Simulation summary

- BaSb$_{3}$ in C2/m, #12, Bi$_{\mathrm{Sb}}$ (3-fold site), sublattice concentration 1/24: HISS average DOS within approximately ±0.4 eV of the Fermi level 0.075 states/eV per atom
- Pt2Sn3 in P63/mmc: r2SCAN+SOC average DOS within approximately ±0.4 eV of the Fermi level 0.309 states/eV per atom